DFT results

W_6 on clean α-MoO3(010), lowest form found, unreacted with the surface by r2SCAN+rVV10 (remark: this method missed its lab check; an atom lies within the surface; may include a change of the surface itself; rests on an intact structure that is metastable against reacting with the surface) → ΔE for detaching one adatom to infinite separation on the surface -1.39 eV
Mn3/Al(111), lowest form found, unreacted with the surface by PBEsol (remark: the same calculation in r2SCAN+rVV10 missed its lab check; rests on an intact structure that is metastable against reacting with the surface) → ΔE for detaching one adatom to infinite separation on the surface 1.23 eV
3-atom Fe cluster on the β-Si3N4(10-10) surface with NH2 and NH groups at 4.5 and 4.5 per nm², respectively, lowest form found, unreacted with the surface by r2SCAN+rVV10 (remark: this method missed its lab check; may include a change of the surface itself; an atom lies within the surface; rests on an intact structure that is metastable against reacting with the surface) → ΔE for detaching one adatom to infinite separation on the surface 1.99 eV
a 5-atom Re cluster on Co(0001), lowest form found, unreacted with the surface by r2SCAN+rVV10 (remark: this method missed its lab check; the program warned about an electronic state) → ΔE for detaching one adatom to infinite separation on the surface 1.71 eV
Co_5 cluster on the clean RuAl(110) surface, lowest form found, unreacted with the surface by RPBE (remark: the same calculation in r2SCAN+rVV10 missed its lab check; a larger cell may hold a lower, longer shape) → ΔE for detaching one adatom to infinite separation on the surface 0.45 eV
Mo_3/Gr, lowest form found, unreacted with the surface by PBEsol (remark: the same calculation in r2SCAN+rVV10 missed its lab check; the program warned about an electronic state) → ΔE for detaching one adatom to infinite separation on the surface 3.80 eV
a 3-atom Sb cluster on bare ZrN(100), lowest form found, unreacted with the surface by r2SCAN+rVV10 (remark: this method missed its lab check; the program warned about an electronic state) → ΔE for detaching one adatom to infinite separation on the surface -0.15 eV